{"compound": "AlNi2Pt6", "space_group": "C2/m, No. 12", "method": "HSE06", "electronic density of states near the Fermi level (within about 0.2 eV) [states/eV per atom]": 0.392, "spin polarization near EF [%]": -16.62, "maximum local spin moment [Bohr magnetons]": 1.374}